With DFT (PBEsol), we obtain for the neutral palladium vacancy (V_Pd) (next to 4 As and 8 Pd) in Pd₂As [Cc] (As-rich case, periodic cell with 36 atoms) a ΔE_f of 0.50 eV.

With DFT (PBEsol), we obtain for a neutral interstitial fluorine atom (Fᵢ) in rubidium nickel tribromide [P6₃/mmc] (30-atom cell, chemical potentials of the pure elements) (remark: not the ground state) a ΔE_f of -0.91 eV.

With PET-OMat-S (machine-learned potential), we obtain for a neutral Ba-on-Sr antisite in BaSr4Ca4 [I4/mmm] (27-atom cell, from the pure elements) a ΔE_f of 0.05 eV.

Calculations on neutral antisite magnesium on the scandium sublattice (Mg_Sc) in MgScPd₆ [P4/mmm] (32-atom cell, chemical potentials of the pure elements) with hybrid DFT (HSE06) (remark: doubtful: it includes the strain energy of another functional's geometry) yield a ΔE_f of 1.78 eV.

Calculations on the neutral germanium vacancy (V_Ge) in AgRhGeS₄ [Imma] (28-atom cell, chemical potentials of the pure elements) with hybrid DFT (HSE06) (remark: doubtful: it includes the strain energy of another functional's geometry) yield a ΔE_f of 5.15 eV.

With DFT (r2SCAN), we obtain for the neutral palladium vacancy (V_Pd) (4-fold site) in Pd₅CuSe₈ [I4̄m2] (28-atom cell, chemical potentials of the pure elements) a ΔE_f of 0.60 eV.

Calculations on neutral antisite niobium on the iron sublattice (Nb_Fe) (site 2 of 3) in Ta₂NbFe₉ [R3̄m] (36-atom cell, chemical potentials of the pure elements) with SevenNet-0 (machine-learned potential) yield a ΔE_f of 0.51 eV.

With mBEEF, we obtain for neutral antisite iron on the germanium sublattice (Fe_Ge) in Mn₄FeGe₃ [P3̄1m] (32-atom cell, chemical potentials of the pure elements) (remark: doubtful: it includes the strain energy of another functional's geometry) a ΔE_f of 0.97 eV.